First-principles data

According to bond-order (force field), Cd1 Te4 Zn3 (P-43m) has an energy of mixing from ZnTe and CdTe in the F-43m structure of 3.573 meV/atom.
According to PBEsol+D3(BJ), Cd3 Te4 Zn1 (P-43m) has an energy of mixing from ZnTe and CdTe in the F-43m structure of 4.114 meV/atom.